O diffusion along the Σ5 (001) twist grain boundary in bcc W by RPBE (remark: the same calculation in r2SCAN missed its lab check) => diffusion activation energy along [310], including any defect formation 0.86 eV, diffusion activation energy along [-130], including any defect formation 0.86 eV, activation energy in the easiest direction minus the bulk value 0.65 eV, ΔQ + E_seg for the direction of lowest activation energy, with ΔQ = Q_gb − Q_bulk -2.24 eV
thermal atomic layer deposition of iridium from Ir(cod)Cp and H2 on the Ir(100) surface, doses: 10 Pa for 2 s then 100 Pa for 10 s, with 5 s purges, cod: 1,5-cyclooctadiene by a mean-field microkinetic model on rev-vdW-DF2 (worse than guessing on published processes) (remark: this model missed its lab check; the model has no sink for the precursor's carbon, so any that stays limits growth; no sign that the precursor is stable; the precursor may go on decomposing, so the real window may end far lower; the film may be impure) => maximum deposition temperature within the ALD window, scanned from 50 to 400 °C 400 °C